Within HSE06 (partly with r²SCAN force constants) + T-matrix and Boltzmann transport, tin replacing gallium in GaInZnO₄ in R3m (ordered host, 1×10²⁰ defects per cm³ in charge state +1, excluding free-carrier scattering) (remark: the same calculation in r2SCAN missed its lab check on dopants that give free carriers; the defect's scattering is probably a little low; the real, disordered material conducts heat much less well) is found to have an average phonon-defect scattering rate at 0.5 THz due to force-constant changes only of 0.0023 ns⁻¹, an average phonon-defect scattering rate at 1 THz due to force-constant changes only of 0.037 ns⁻¹, an average phonon-defect scattering rate at 1.5 THz due to force-constant changes only of 0.20 ns⁻¹, an average phonon-defect scattering rate at 2 THz due to force-constant changes only of 0.69 ns⁻¹, an average phonon-defect scattering rate at 3 THz due to force-constant changes only of 18 ns⁻¹ and an average phonon-defect scattering rate at 4 THz due to force-constant changes only of 8.7 ns⁻¹.
Within PBEsol ΔSCF on r²SCAN geometries, substitutional phosphorus next to substitutional silicon in diamond-cubic Ge (at the measured lattice, charge +1, atom: Ge with 1 P at 2.43 Å and 3 Ge at 2.46 to 2.47 Å, 2.4 Å from the defect) (remark: such values missed their lab check; one k-point can split like atoms by about 0.3 eV; less sure, as charge may have moved towards the hole) is found to have a ΔBE(Ge 2p) vs. defect-free bulk of 0.55 eV.
Within transition-state theory with Eckart tunneling on PW6B95-D3(BJ)//ωB97X-D3(BJ), the oxidative addition of H₂O to Ir(acac)(CO) to form IrH(acac)(OH)(CO) in the gas phase (acac: acetylacetonate) (remark: the same calculation in ωB97M-V missed its lab check on rates; overstated, as the saddle lies below the reactants; may be far slower at low pressure) is found to have a log10 of the high-pressure-limit rate constant (cm³ molecule⁻¹ s⁻¹) at 100 °C of -9.3, a log10 of the high-pressure-limit rate constant (cm³ molecule⁻¹ s⁻¹) at 200 °C of -9.6, a log10 of the high-pressure-limit rate constant (cm³ molecule⁻¹ s⁻¹) at 300 °C of -10.1 and a log10 of the high-pressure-limit rate constant (cm³ molecule⁻¹ s⁻¹) at 400 °C of -10.5.
Within r²SCAN ΔSCF, a Ga atom (neighbours O at 1.78, 1.84 and 1.85 Å; H at 1.67 Å; nearest metal Ga at 2.76 Å; 1.67 Å from the defect) at an O vacancy holding one H (charge +1; as H on metal; the missing O was bonded to 3 Ga; nearest metals Ga at 1.7 Å, Ga at 2.0 Å, Ga at 2.7 Å, Zn at 3.2 Å and Zn at 3.2 Å) in amorphous Ga-Zn oxide (Ga:Zn = 1:1) (remark: not checked against measurements; a learned potential made the glass; without the cell's charged background, about 0.2 eV higher per unit of positive charge) is found to have a Ga 2p core-level binding energy shift relative to the Ga average in the defect-free film of 0.50 eV.
Within LAK on r²SCAN geometries, an In atom (bonded to 5 O; 2.84 Å from the defect) at an O vacancy (charge 0; the missing O was bonded to 3 In; nearest metals In at 1.7 Å, In at 1.8 Å, In at 2.8 Å, In at 3.3 Å and In at 3.7 Å) in amorphous In-Zn mixed oxide with a molar In-to-Zn ratio of 2:1 (remark: such values missed their lab check, which had only other elements; a learned potential made the glass) is found to have a ¹¹⁵In quadrupolar coupling constant C_Q of 327 MHz.
Within ωB97M-V/SMD//B3LYP-D4, the first transition state in the aqueous cleavage of the Ge-O bond of Ge(OH)3-OH by H2O2 (keeping its O-O bond) (3 further explicit waters, etchant at 1 mol/L, associative path; at this point: Ge-O forms and 2 H transfers) is found to have a Wiberg bond order (WBO) of the germanium–oxygen bond to the leaving group of 0.61, an IAO-derived charge of the germanium center of 1.72 e, an IAO partial charge of the leaving oxygen atom of -0.89 e and a Wiberg bond order of the Ge–O bond being formed of 0.46.
Within RPBE//rev-vdW-DF2, Si-terminated TiSi(210) (unit cell with b < c < a) with an adsorbed layer of NO (in-plane cell area 0.97 nm²) (remark: not checked against measurements; the surface itself rearranges; at best metastable in rev-vdW-DF2; lies above a mixture of thinner and denser layers in rev-vdW-DF2) is found to have an adsorption energy per adsorbate averaged over the adlayer, 8.2 per square nanometre, negative if bound of -1.52 eV and an adsorption energy per adsorbate averaged over the adlayer, 10.3 per square nanometre, negative if bound of -1.31 eV.
Within HSE06, a cobalt interstitial defect in 4H-SiC (4H polytype, charge +1, spin 1, about C3v symmetry, nucleus: Si with 4 C at 1.87 to 1.88 Å, 3.96 Å from the atom with the most spin, mean of 3 alike) is found to have a spin density integrated over the atom's Voronoi cell of 0.015 electrons, a s-projected spin magnetization within the atom's PAW sphere of 0.004 electrons and a local p-channel spin population (PAW-sphere projection) of 0.010 electrons.
Within PBEsol at r²SCAN's lattice, zirconium replacing indium next to an oxygen interstitial in bixbyite In₂O₃ in Ia3̄ (defect charge +1, C1 point symmetry) is found to have an O–O bond length at the defect of 1.464 Å.
The reaction N-H* + RuCpEt(CO)2 → N-RuEt(CO)2* + CpH (RuCpEt(CO)2 = dicarbonyl(cyclopentadienyl)(ethyl)ruthenium) at a full inhibitor layer of acetic acid (bound by AcOH + NH2* → C2H3O2* + NH3; 4.3 per nm²), less one molecule per cell, on amorphous Si₃N₄ surface with 4.3 NH₂ nm⁻² and 4.3 NH nm⁻² (lateral cell area 1.16 nm², under 10 Pa of gas) was studied in transition-state theory on HSE06-D3(BJ)//r²SCAN+rVV10 (remark: not checked against measurements; its edge-sharing tetrahedra may be unusually reactive; one patch of a glass that a learned potential made; the slab has a lower form; with estimated vibrations), where its log10 of the first-order rate constant for reaction of the adsorbed species, in s⁻¹, at 250 °C equals -11.5.
Within DD-r²SCAN, carbon replacing oxygen in monoclinic HfO₂ (O site with Hf coordination number 3 and average bond distance 2.08 Å, supercell moment 0 μB for charge +2, 1 μB for charge +1, metastable atomic arrangement for charge +2) (remark: one charge is never the lowest (negative U); the spin is unsure; a lower electronic state was found; such values missed their lab check) is found to have a 0 K emission peak width (FWHM) for capture of a CBM electron by the +2 charge state of 0.56 eV.
Sc(CH3)Cl2 adsorbed on Al/Sc-terminated Al3Sc(111) was studied in rev-vdW-DF2 (remark: this method missed its lab check), where its E_f (vs. Sc(s), CH₄(g), HCl(g), H₂(g)) equals -4.69 eV.
cleavage of the Hf(NH₂)–F bond in gas-phase HfF(NH₂) was studied in CCSD(T)//ωB97X-D3(BJ) (remark: not checked against measurements; the spin-orbit correction may lower a closed shell slightly too much), where its bond dissociation energy D_0 equals 6.92 eV.
Within HSE06 on r²SCAN geometries, an O atom (bonded to 1 In and 3 Zn at 1.94 to 2.09 Å) in amorphous In-Zn mixed oxide with a molar In-to-Zn ratio of 1:3 (non-defective cell, melt-quench realization 4) (remark: such values missed their lab check; a learned potential made the glass; the sign means little, as η is near 1) is found to have a ¹⁷O quadrupole coupling C_Q (eQV_zz/h) of 1.77 MHz.
One P atom captured by the Al monovacancy in AlIr in Pm3̄m (P coordinated by 8 Ir and 6 Al, vacancy formation energy included, P from PH₃ releasing H₂, removed Al referenced to elemental Al) was studied in r2SCAN (remark: not checked against measurements; the real crystal is probably full of vacancies, unlike this ideal one), where its E_sol (no ZPE) equals 3.98 eV and its solution energy E_sol including zero-point energy equals 3.77 eV.
Within r²SCAN+rVV10, a surface Co atom (bonded to H and 7 Si; 0.6 Å below the adsorbate-free surface's top heavy atom) beside reacted SiH2(NHtBu)2 (split into C8H21N2Si (on Co and Si) and H (on Co and Si)) on clean CoSi₂(111) surface with Si–Co–Si trilayer termination (surface concentration Γ = 0.91 nm⁻²) (remark: other products may be lower) is found to have a length of the Co–H bond of 1.60 Å, a length of the shortest cobalt–silicon bond of 2.23 Å and a longest Co-Si bond distance of 2.38 Å.
Within r2SCAN, a Zn atom (neighbours O at 1.90, 1.90 and 2.11 Å; nearest metal Ga at 2.89 Å; 2.04 Å from the defect) at an O vacancy (charge +1; the missing O was bonded to 2 Ga and 1 Zn; nearest metals Ga at 1.8 Å, Zn at 2.0 Å, Ga at 2.7 Å, Ga at 3.2 Å and Ga at 3.7 Å) in amorphous Ga-Zn mixed oxide with a molar Ga-to-Zn ratio of 5:1 (remark: not checked against measurements; a learned potential made the glass; the isotropic part lacks core polarization; this form is never the stable one in HSE06) is found to have an isotropic HFCC of ⁶⁷Zn of 103 MHz, a principal ⁶⁷Zn HFCC (smallest in magnitude) of 96.0 MHz, a principal value of A(⁶⁷Zn) with the second-largest magnitude of 99.0 MHz and a ⁶⁷Zn hyperfine principal value (largest in magnitude) of 114 MHz.
a freestanding (001)-oriented antipolar Pbca ZrO₂ thin film with a thickness of 2 cation layers (Miller indices referred to a 10.1 × 5.3 × 5.1 Å cell, clean surface) was studied in r²SCAN+rVV10 (remark: not checked against measurements; the film left that phase as it relaxed, and what it became depends on the search), where its slab energy in excess of the bulk crystal divided by the total area of both surfaces equals 1.580 J/m^2, its excess energy over the monoclinic bulk crystal (space group P21/c) equals 1327.8 meV per cation and its abs. face-to-face vacuum-level offset equals 0.00 eV.
Within RPBE-D3//r²SCAN+rVV10, BCl3 adsorbed on bare Si(100), with buckled dimers (p(2×2)) (coverage 0.85 per nm², intact) (remark: the same calculation in r2SCAN+rVV10 missed its lab check; at best metastable, as a reacted form is lower in r2SCAN+rVV10) is found to have an energy of adsorption, negative when adsorption is favorable of -0.98 eV.
MoOCl4 adsorbed on a full inhibitor layer of acetylacetone (enol) (bound by Hacac → C5H7O2* + ½ H2; 3.3 per nm²) on bare molybdenum(110) (A = 1.54 nm² per cell) was studied in r²SCAN+rVV10 (remark: not checked against measurements; the adsorbed precursor is ionized, so this holds only at about one per cell), where its adsorption energy of the intact molecule, negative when bound equals -2.11 eV.
the isolated neutral Li–Ag diatomic system (lowest-energy state found, separate α and β spatial orbitals) was studied in scalar-relativistic r²SCAN, where its S² expectation value at an internuclear distance of 0.1 Å equals 2.00, its S² expectation value at an internuclear distance of 0.125 Å equals 2.00, its S² expectation value at an internuclear distance of 0.15 Å equals 2.00, its S² expectation value at an internuclear distance of 0.2 Å equals 2.00, its S² expectation value at an internuclear distance of 0.25 Å equals 0.00 and its S² expectation value at an internuclear distance of 0.3 Å equals 0.00.
An O atom (in C2H8NOSi; bonded to H and Si; accepting an H bond from O, donating an H bond to O) of the adsorbed product of the step O-SiH(NMe2)2* + H2O → O-SiH(NMe2)(OH)* + HNMe2 (earlier: SiH(NMe2)3 binds at O-H and loses NMe2 as HNMe2) on low-cristobalite SiO₂ (101) facet terminated by single silanols at 4.9/nm² (surface concentration Γ = 0.61 nm⁻²) was studied in r²SCAN ΔSCF on r²SCAN+rVV10 geometries (remark: not checked against measurements; the product may have lower forms), where its O 1s BE shift from O with 2 bonded H neighbors in H₂O vapor equals -1.54 eV, its initial-state part of BE(O 1s) − BE(1s of O bonded to 2 H in H₂O gas) equals 0.59 eV and its final-state relaxation contribution to the O 1s chemical shift from oxygen bonded to 2 hydrogen atoms in the free H₂O molecule equals -2.13 eV.
Cu₂ScSi₂ in I4/mmm was studied in r2SCAN, where its cell length a equals 3.802 Å and its c-axis lattice parameter equals 10.016 Å.
Within harmonic transition-state theory on r²SCAN+rVV10//rev-vdW-DF2, cyclo[CCCH₂CH₂CCHCHCH₂]* → cyclo[CCCH₂CHCCHCHCH₂]* + H* on Rh(211) (remark: the same calculation in rev-vdW-DF2 missed its lab check on barriers; the slab's lower magnetic state isn't used) is found to have a log10 k_fwd (s⁻¹) at 200 °C of 7.5, a log10 k_fwd (s⁻¹) at 300 °C of 8.5, a log10 k_fwd (s⁻¹) at 400 °C of 9.2 and a log10 of the reverse rate constant in s⁻¹ at 300 °C, per site at unit coverages of 5.4.